First-principles data

compound	space group	functional	theoretical E$_{gap}$ [eV]
Zr3Pd5	P4/mmm	r2SCAN meta-GGA	0.0